r²SCAN gives rhombohedral AlAuAg2Y4 (space group R-3m) a per-atom electron population of the occupied Y(4d) states of 2.1, an occupied Y 4d band centre relative to EF of -2.11 eV, a per-atom electron population of the occupied Ag(4d) states of 9.7, an occupied Ag 4d band centre relative to EF of -5.23 eV, a per-atom electron population of the occupied Au(5d) states of 9.5 and an occupied Au 5d band centre relative to EF of -5.11 eV.
r2SCAN+rVV10 gives monoclinic SbP5O15 (space group P2_1/m) an average Sb Bader charge of 3.27 e, an average P Bader charge of 3.86 e and an average O Bader charge of -1.51 e.